Simulation summary

Task: estimate the HSE06 result for monoclinic HfO$_{7}$Si$_{2}$Sn in C2.
Answer: calculated band gap 4.18 eV

In experiments on GeO2 (P3121), the band gap is 6.6 eV (hexagonal, quartz type).
Q: What does PBEsol give for alpha-quartz GeO$_{2}$ in P3$_{1}$21?
A: The calculated band gap is 3.36 eV.

Q: What does r²SCAN give for tetragonal ordered RuRh$_{2}$In$_{2.5}$Ga$_{0.5}$ in I4mm (+3% uniaxial strain along [110])?
A: The calculated band gap is 0.00 eV.

Q: What does HSE06 give for orthorhombic CuNiRhZr in Pmmm (+3% uniaxial strain along [001])?
A: The calculated band gap is 0.00 eV.

Task: estimate the HSE12 result for rhombohedral BeCd$_{3}$S$_{3}$Te in R3m (on the lattice of BeHg3TeS3).
Answer: calculated band gap 2.30 eV

Task: estimate the HSE06+D3(BJ) result for monoclinic ordered LaYTe$_{0.5}$Se$_{1.5}$At$_{2}$ in Cm.
Answer: calculated band gap 2.42 eV

Q: What does r²SCAN give for tetragonal AgAu$_{2}$BaCa in I$\bar{4}$m2?
A: The calculated band gap is 0.00 eV.

Q: What does HSE06 give for orthorhombic Mg$_{2}$O$_{4}$Ti in Pbam?
A: The calculated band gap is 4.26 eV.